Calculated properties

crystal & symmetry & system & theory & average DOS within approximately ±0.4 eV of the Fermi level [states/eV per atom] \\
\hline
GePtZr & P6_3mc & - & SCAN+rVV10 & 0.246 \\
MoTa3 & I4/mmm & V(Ta)^× center (site 3 of 3), 32-atom cell & DFT (LDA) & 1.073 \\
Ru2RhCo2Al5 & P1 & Ni substituting for Co (14-fold site), 1 in 6 & DFT-r2SCAN & 0.359 \\
theta-TaN & P-6m2 & V substituting for Ta, 1 in 18 & DFT-HSE06 & 0.028 \\